Computed values

Crystal, Case, Theory, Remark, "Hf 4f7/2 core-level binding energy (CLBE, from the surface's pre-adsorption vacuum level, aligned to one measured peak) [eV]"
bare monoclinic HfO2(-111), "Hf atom (in Cl2Hf; bonded to 2 Cl, and to 3 O of the surface) of the adsorbed product of the step HfCl3* → HfCl2* + Cl* (earlier: HfCl4 dissociates at its bond to Cl), coverage 0.76 per nm²", PBEsol ΔSCF on r2SCAN+rVV10 geometries, "its lab check passed, but had no case like this; its calibration, in a metal, may not carry over; the product may have lower forms; less sure for a transition metal in a compound", 21.35